Calculations on the (301) surface of Hf<sub>3</sub>Sc<sub>2</sub>BN<sub>4</sub> in C2/m with the study of adsorption in HSE06 (starting from r²SCAN's structures) yield an E<sub>ads</sub>(H) from HSE06 of -0.692 eV.

With r2SCAN, we obtain for Sr24Nb15O60(AsO4) in R3m a density ρ of 4.72 g/cm3, an E<sub>hull</sub> (compound itself excluded from the hull) of 60 meV/atom and an E<sub>coh</sub> per atom of 6.22 eV/atom.

Calculations on Ti5NbC3 in C2/m (no spin) with r2SCAN yield a V/N of 13.4 Å3/atom.

With HSE06, we obtain for Ti<sub>2</sub>Pb<sub>3</sub>O<sub>7</sub> in I4/mmm an electron Fermi-surface complexity factor calculated with the HSE06 hybrid functional of 6, a smallest principal electron effective mass (HSE06) of 0.47 m₀, a minimum vertical separation between the two lowest conduction bands near the CBM (HSE06) of 0.00 eV, an assured electron Fermi-surface complexity factor N<sub>v</sub>*K* at the HSE06 level of 6, an assured electron DOS mass m<sub>de</sub> calculated with the HSE06 hybrid functional of 2.33 m₀ and a minimum vertical separation between the two lowest conduction bands near the CBM (HSE06, up to 5 eV) of 0.00 eV.

Calculations on Co<sub>4</sub>Fe<sub>5</sub> in I4/mmm (compare: elements) with PBEsol yield a volume V from the PBE functional revised for solids (PBEsol) of 10.96 Å3/atom, an E<sub>f</sub> (PBEsol) of 0.015 eV/atom and a maximum atomic moment m<sub>max</sub> at the PBEsol level of 2.67 μB.

Calculations on Ga<sub>3</sub>PdZr<sub>3</sub> in C2/m with r2SCAN yield a rigidity modulus of 64 GPa and a tensile modulus of 166 GPa.

Calculations on a magnesium interstitial (Mg<sub>i</sub>) in distorted infinite-layer FeCaO<sub>2</sub> with r²SCAN+U yield a voltage on addition of one Mg atom of -1.64 V, a partial atomic volume of a single added Mg atom of 26.1 Å^3 and a Mg-induced change in net cell magnetic moment (one atom added) of 2 μB.

Calculations on the (111) surface of Bi<sub>5</sub>La<sub>3</sub>O<sub>12</sub> in I-43m with r2SCAN yield a surface formation energy of 0.73 J m⁻².

Calculations on the (111) surface of Rh<sub>14</sub>Sr<sub>5</sub>B<sub>10</sub> in Fmmm with r2SCAN yield a surface formation energy of 1.69 J m⁻².

With r2SCAN, we obtain for the (100) surface of BaCe2O4 in Pnma a surface formation energy of 0.74 J m⁻².

Calculations on Lu<sub>4</sub>Ba<sub>3</sub>O<sub>9</sub> in R3 with r²SCAN+rVV10 yield an elongation of the Wulff shape of 1.035 and a sphericity of the Wulff shape of 0.92.

With r2SCAN, we obtain for MnYSi in Pnma a total magnetic moment per atom of 0.00 Bohr magnetons per atom.

Calculations on Cd<sub>2</sub>MgSe<sub>3</sub> in Imm2 with r2SCAN yield a calculated minimum vertical gap between the valence and conduction bands of 1.70 eV.

Calculations on the (110) surface of AgCuZnSnTe4 in I-4 (slab: large) with the study of adsorption in HSE06 (starting from r²SCAN's structures) yield an E<sub>ads</sub> of CO (HSE06) of -0.43 eV.

Calculations on Sm2MgPdO6 in P21/c with HSE06 (remark: 4f levels left out) yield a calculated band gap E<sub>g</sub> of 3.42 eV.

With r²SCAN+rVV10, we obtain for SiTe in R3m a density ρ of 5.22 g/cm3, an E<sub>hull</sub> (compound itself excluded from the hull) of 316 meV/atom and an E<sub>coh</sub> per atom of 3.43 eV/atom.

With r²SCAN+rVV10, we obtain for Sc<sub>4</sub>SbS<sub>3</sub> in R-3m a density ρ of 4.30 g/cm3, an E<sub>hull</sub> (compound itself excluded from the hull) of 51 meV/atom, an E<sub>coh</sub> per atom of 5.47 eV/atom and a density of states at the Fermi level of 0.48 per eV per atom.

With r2SCAN, we obtain for CeMgNi4 in F-43m a density ρ of 7.86 g/cm3, an E<sub>hull</sub> (compound itself excluded from the hull) of -40 meV/atom, an E<sub>coh</sub> per atom of 4.38 eV/atom and a density of states at the Fermi level of 0.28 per eV per atom.

With derived from HSE06, and from the study of a defect (r²SCAN, against HSE06's band edges), we obtain for Co on Fe's site in FeSbS in P21/c an E<sub>f</sub>(ionized donor, E<sub>F</sub> = E<sub>CBM</sub>) of 0.49 eV.

Calculations on InAsTe<sub>3</sub> in Cmc2<sub>1</sub> with r²SCAN+rVV10 yield a formation energy per atom of -0.20 eV/atom.

With r2SCAN, we obtain for the (121) surface of MnAl4 in I4/m a non-dissociative N<sub>2</sub> adsorption energy with the r2SCAN functional of -0.14 eV.

Calculations on Mg<sub>7</sub>Bi<sub>16</sub>YO<sub>48</sub> in Fmmm (spin polarization neglected) with r²SCANh yield a formation energy per atom of -1.40 eV/atom.

Calculations on CuGaGeTe4 in I-4 with HSE06 yield a calculated minimum vertical gap between the valence and conduction bands of 1.24 eV and a calculated SOC-corrected band gap of 0.53 eV.

With r2SCAN, we obtain for Ti<sub>2</sub>CN in R-3m a total magnetic moment per atom of 0.00 Bohr magnetons per atom.